crystal & symmetry & system & functional & remark & result \\
\hline
orthorhombic perovskite LaTmO3 & - & cerium at the lanthanum position (CeLa), at the chemical potential limit most favorable to the defect & r2SCAN with HSE06 band edges & - & formation energy with Fermi level at valence band top (charge +1) -2.71 eV; formation energy with Fermi level at valence band top (charge 0) 0.17 eV; formation energy with Fermi level at valence band top (charge -1) 5.84 eV \\
wurtzite AlN & P63mc & interstitial H next to interstitial N & HSE06 & shallow levels aren't counted & highest stable charge 2 e \\
barium carbonate & Pmmn & chlorine at the oxygen position (ClO), 4e site (0.25, 0.55, 0.63) & r2SCAN with HSE06 band edges & further charges may be stable & transition level above valence band (+1/0) 3.53 eV; transition level below conduction band (+1/0) 2.94 eV; transition level above valence band (0/-1) 3.89 eV; transition level below conduction band (0/-1) 2.58 eV \\
LaInTeO6 & P-31c & (10-10) surface, ending in In (out of InTeO2) over 2 O, TeO2 (out of InTeO2) and 2 O, from the bulk band edges & r2SCAN & - & ionization energy 6.5 eV \\
Cu2In2Te3S & C2 & In on Cu's site, in the growth that favours it most & r2SCAN+rVV10 with HSE06 band edges & further charges may be stable & formation energy with Fermi level at valence band top (charge +2) -0.06 eV; formation energy with Fermi level at valence band top (charge 0) 1.56 eV \\
RbYbSb (rubidium ytterbium antimonide) & P4/nmm & neutral rubidium monovacancy (VRb), at the Rb-rich extreme & r2SCAN+rVV10 & - & formation energy 0.9 eV \\
(11-1)-oriented AgBS2 surface & C2/c & top layer S, then Ag, from the bulk band edges & HSE06 & - & electron affinity 4.3 eV \\
Ba3Cr2WO9 (barium chromium tungsten oxide) & P63/mmc & (10-10) surface, top layer 2 O, then Ba2Cr2O2 & r2SCAN+U & - & moment within spheres of topmost atoms (Cr) 2.22 μB \\
Li8N2Te & I41md & fluorine at the tellurium position (FTe) & r2SCAN with HSE06 band edges & - & unpaired electrons (charge +1) 0.00; unpaired electrons (charge 0) 1; unpaired electrons (charge -1) 0.00 \\
Y3CuSnS7 (yttrium copper tin sulfide) & P63 & (11-20) surface, top layer Y, then Y and 2 S, from the bulk band edges & r2SCAN & - & ionization energy 4.3 eV \\
YMoN3 (yttrium molybdenum nitride) & C2/c & (001) surface, top layer N, then 2 N & r2SCAN & - & surface energy 1.6 J/m2 \\
MgHgO2 & R-3m & self-trapped electron & r2SCAN & no self-trapped carrier was found & trapping energy 0.00 eV \\
SmMg2H7 (samarium magnesium hydride) & P41212 & (001) surface, top layer H, then half a plane of H, Mg and SmH3 & r2SCAN & - & surface energy 0.7 J/m2 \\
(100)-oriented intermetallic ZrNi4Sn surface & F-43m & top layer half a plane of Zr, then 2 Ni & r2SCAN & - & work function 3.8 eV \\
(21-31)-oriented α-zinc silicate surface & - & top layer Zn, then Zn and 3 O, from the bulk band edges & HSE06 & - & electron affinity 3.3 eV \\
GaAl3N4 (gallium aluminum nitride) & P-43m & antisite nitrogen on the aluminum sublattice (NAl), at the chemical potential limit most favorable to the defect & r2SCAN with HSE06 band edges & - & formation energy with Fermi level at valence band top (charge +2) 5.58 eV; formation energy with Fermi level at valence band top (charge +1) 6.88 eV; formation energy with Fermi level at valence band top (charge 0) 9.32 eV; formation energy with Fermi level at valence band top (charge -1) 11.99 eV; formation energy with Fermi level at valence band top (charge -2) 16.22 eV \\